Computed values

[HSE] regular Hf atom (as a self-trapping site) near the interface of HfO2/SiO2 on Si(110), d = 1.8 Å on the amorphous HfO2 side of interface 3 (second SiO2/HfO2 interface), coordinated by 5 O (remark: one site in one model; shallow levels aren't counted): defect charge stable across the Si bandgap = 0.00 e
[HISS] an N dangling bond (backed by three Ga) with added H near the interface of Si3N4 on GaN(1-100), 0.8 Å into the GaN from interface 1 (remark: one site in one model; a lower structure may be missing; not checked against measurements): reaction energy ΔE of passivation by atom exchange with H2 molecules, for a Fermi level in the middle of the GaN band gap (ΔE < 0 if exothermic) = -2.57 eV
[PBEsol on HSE06 geometries] zinc-blende SiGe, point defect Zn_Si, ordered alloy, charge state -1, S = 1/2, approximately Cs symmetry (remark: probably depends on the cell's size): net unpaired spin on all germanium atoms combined = 0.54 electrons, net unpaired spin on all silicon atoms combined = 0.40 electrons, net unpaired spin on all zinc atoms combined = 0.06 electrons
[HISS] cubic yttrium sesquioxide, point defect Al_Y, Y site type: 6 × O at mean 2.28 Å, spin polarization 1 μB at q = +1 and 0 μB at q = 0: configuration-coordinate difference ΔQ between the q = +1 and q = 0 equilibrium geometries = 2.69 amu^½ Å, largest atomic displacement between the +1 and 0 charge states = 0.16 Å
[HSE] anatase titanium(IV) oxide (I41/amd, tetragonal), point defect Al_Ti, total magnetic moment 1 μB for q = 0 and 0 μB for q = -1 (remark: the same atoms are lower as another defect; the host also self-traps holes; such energies were too low in their lab check): vertical optical transition energy for hole ionization at q = 0 = 2.34 eV
[HSE] β-gallium sesquioxide, point defect Ir_Ga, charge +2, spin 1, on the Ga site with 6 O at a mean 2.00 Å, about Cs symmetry, nucleus: O with 1 Ir at 1.93 Å and 3 Ga at 1.94 to 2.22 Å, 1.93 Å from the atom with the most spin: isotropic hyperfine interaction with the oxygen-17 nucleus = -3.37 MHz, anisotropic ¹⁷O hyperfine coupling constant b (A∥ = a + 2b) = 5.06 MHz, nuclear quadrupole coupling constant of ¹⁷O = -4.07 MHz, asymmetry parameter η = 0.62, atomic spin population (Voronoi partitioning) = 0.103 electrons, site-projected net spin of s character (PAW sphere) = 0.001 electrons
[LAK on r²SCAN geometries] amorphous In-Ga-Zn oxide (In:Ga:Zn = 3:1:1), In atom (bonded to 6 O; 3.68 Å from the defect) at an O vacancy (charge 0; the missing O was bonded to 2 In and 2 Zn; nearest metals Zn at 1.4 Å, Zn at 1.5 Å, In at 2.4 Å, In at 2.6 Å and Zn at 3.6 Å) (remark: such values missed their lab check, which had only other elements; a learned potential made the glass): ¹¹⁵In quadrupolar coupling constant C_Q = 169 MHz
[rev-vdW-DF2] (CH3)3CNH2 adsorbed on Ir(111) precovered with 1.9 (EtCp) per nm², 1.61 nm² cell: Bader net charge Q_ads = 0.17 e, change in work function due to adsorption = -0.33 eV, ω_max of the adsorbate (harmonic) = 3321 cm-1
[r²SCAN] amorphous oxide of In and Zn in the atomic ratio 5:1, In atom (bonded to 4 O and 1 H; to 5 O without the defect; 2.10 Å from the defect) at an O vacancy holding one H (charge +1; as H on metal; the missing O was bonded to 4 In; nearest metals In at 2.1 Å, In at 2.2 Å, In at 2.2 Å, In at 2.4 Å and In at 3.8 Å) (remark: not checked against measurements; a learned potential made the glass; includes a lasting rearrangement of the glass; without the cell's charged background, about 0.2 eV higher per unit of positive charge; with the core hole its sign may differ): initial-state ΔBE(In 1s) vs. the In mean in the defect-free film = 0.14 eV, initial-state In 1s core-level shift (CLS) from the same atom's binding energy in the pristine structure = 0.37 eV
[DD-PBE0 on HSE06 geometries] 4H-carborundum, point defect Mo_Si, 4H polytype, charge +1, spin 1/2, on the quasi-cubic site of Si, about Cs symmetry, nucleus: C with 4 Si at 1.87 to 1.89 Å, 4.37 Å from the atom with the most spin, mean of 2 alike: carbon-13 contact hyperfine coupling = 2.50 MHz, ¹³C anisotropic hyperfine parameter b (A∥ = a + 2b) = 0.39 MHz, atomic spin population (Voronoi partitioning) = 0.002 electrons
[G0W0@r²SCAN + r²SCAN relaxation energies] tausonite (strontium titanium trioxide), point defect As_O (remark: a charge may not be stable; the host's gap is unsure; not converged with the cell's size; not checked against measurements): transition level ε(+6/+5) measured from the VBM = 0.33 eV
[r²SCAN] Nb4N3 (I4/mmm, tetragonal), H_i diffusion, highest saddle point for diffusion in the (001) plane, H coordinated by 1 N: d_min(H-N) = 1.04 Å, d(H–nearest ideal N site) = 0.98 Å, H hop length = 4.43 Å
[r²SCAN] amorphous oxide of In and Ga in the atomic ratio 2:1, O atom (bonded to 3 In and 1 Ga; to 2 In and 1 Ga without the defect; 3.13 Å from the defect) at an O vacancy (charge 0; the missing O was bonded to 1 In and 2 Ga; nearest metals In at 1.5 Å, Ga at 1.9 Å, In at 3.2 Å, Ga at 3.2 Å and Ga at 3.4 Å) (remark: not checked against measurements; a learned potential made the glass; includes a lasting rearrangement of the glass; with the core hole its sign may differ): initial-state ΔBE(O 1s) vs. the O mean in the defect-free film = 0.17 eV, initial-state O 1s core-level shift (CLS) from the same atom's binding energy in the pristine structure = 0.12 eV
[r²SCAN ΔSCF] In2O3 in the amorphous phase, In atom (with a share of the trapped electrons; neighbours O at 2.12, 2.19, 2.26, 2.36 and 2.52 Å; nearest metal In at 3.26 Å; 2.86 Å from the defect) at interstitial H (charge -1; as a hydroxyl; nearest metals In at 2.5 Å, In at 2.7 Å, In at 2.9 Å, In at 2.9 Å and In at 3.1 Å) (remark: not checked against measurements; a learned potential made the glass; the structure isn't a minimum in HSE06; it may ionize in a larger cell; metals trap two of the electrons, and in HSE06 such forms are almost never as stable as charge +1; without the cell's charged background, about 0.2 eV higher per unit of positive charge): In 3d XPS binding energy shift vs. the mean over In atoms in the defect-free film = -0.79 eV
[PBE0-D3(BJ) on r²SCAN+rVV10 geometries] silicon-rich amorphous SiN:H network in which H makes up 13% of the atoms (Si52N56H16 cell), one H2 molecule, at one cell's bottleneck, in a ring of 7 Si and 6 N atoms, centred 1.87 Å from the nearest atom of the undisturbed glass, closest contact H to Si 1.97 Å (remark: not checked against measurements; the glass is a bond-switching model): energy barrier for permeation from the gas phase to the highest saddle point on the most favourable path through the glass = 1.43 eV, diffusion barrier (highest point on the lowest-barrier path through the glass, relative to the lowest-energy site) = 1.48 eV
[r²SCAN with semicore states] amorphous oxide of In and Ga in the atomic ratio 1:5, O atom (bonded to 1 In and 2 Ga at 1.81 to 2.44 Å), quenched sample no. 5, free of defects (remark: such values missed their lab check; a learned potential made the glass): ¹⁷O quadrupole coupling C_Q (eQV_zz/h) = 6.73 MHz
[RPBE] Sb ad-cluster of 3 atoms on Rh(111), unreacted with the surface (remark: the same calculation in r2SCAN+rVV10 missed its lab check): ΔE(upright or heaped − flat-lying) = 2.76 eV
[r²SCAN+rVV10] H-terminated Si(001)-(2×1), band of the bend of SiH bonded to two Si and Sn (mixed with the bend of SiH bonded to three Si; the higher in wavenumber of 2 such; one mode per cell) at the reacting site before the step H* + H* → H2(g) (at neighbouring atoms of two dimers in one row (Si-H and Sn-H)), supercell cross-section 2.4 nm²: proportion of the band due to the named motion = 75 %
[r²SCAN] lead zirconate titanate 50/50 (Pb2ZrTiO6) (R3m, rhombohedral), point defect Sr_Pb, substitutional site 3a, coordination number 9 with O ligands, mean bond length at the site 2.77 Å (remark: a lower state may be missing): unpaired-electron count n_unp at a net charge of +4 = 0.0, unpaired-electron count n_unp at a net charge of +3 = 1, unpaired-electron count n_unp at a net charge of +2 = 0.0, unpaired-electron count n_unp at a net charge of 0 = 0.0
[PBEsol on HSE06 geometries] wurtzite GaN (P63mc), Mn on Ga's site next to Zn on Ga's site, charge -1, spin 2, about Cs symmetry, nucleus: Ga with 4 N at 1.92 to 1.95 Å, 3.2 Å from the atom with the most spin, mean of 2 alike: ⁶⁹Ga nuclear quadrupole coupling eQV_zz/h = -3.86 MHz, atomic spin population (Voronoi partitioning) = 0.015 electrons
[r²SCAN on r²SCAN+rVV10 geometries] amorphous Si3N4 surface bearing 4.3 F nm⁻² and 4.3 NH nm⁻², surface N atom (bonded to H and 3 Si; donating an H bond to O; 1.3 Å below the adsorbate-free surface's top heavy atom) beside reacted acetic acid (split into C2H3O2 (on Si) and H (on N)), coverage 0.86 × 10¹⁴ cm⁻² (remark: one small patch, and a learned potential made the glass; the surface is metastable, as it has a lower form; other products may be lower): ground-state q_Bader(N) = -2.07 e, Bader charge on N in the core-hole state, including the charge of the hole = -1.65 e
[r²SCAN+rVV10] polar Pca2₁ phase of HfO2 with 6.25 cat.% Li and compensating vacancies on 4.69% of O sites, σ = 0, single SQS configuration, Hf30Li2O61: effective coordination number of Li = 4.1, average first-shell bond length of Li = 2.036 Å, effective coordination number of Hf = 6.5, average first-shell bond length of Hf = 2.120 Å, effective coordination number of O = 3.4, average first-shell bond length of O = 2.118 Å
[r²SCAN+rVV10//rev-vdW-DF2] SiH3SiHSiH3 on Ni-terminated δ-Ni2Si(100) (b < a < c setting) with 2.9 CH2CHCH2 nm⁻² preadsorbed, cell cross-section 1.05 nm^2 (remark: the same calculation in rev-vdW-DF2 missed its lab check on clean surfaces; the layer rearranges into a higher form than its reference, and a lower one may exist; an adsorbate has partly split; an adsorbed state may be short-lived; a bond is so stretched that an adsorbate may be little more than its pieces): change in adsorption energy relative to the clean surface (positive = weaker binding) = 2.25 eV
[r²SCAN] GaAlAs2 (P-4m2) with C on 1.56% of the As sites (3.4×10²⁰ cm⁻³), ordered alloy, periodic array of neutral dopants, at the undoped r2SCAN lattice (remark: the same calculation in HSE06 missed its lab check): change in m_opt with SOC relative to without SOC (undoped host, RBA, matched hole density) = 23 %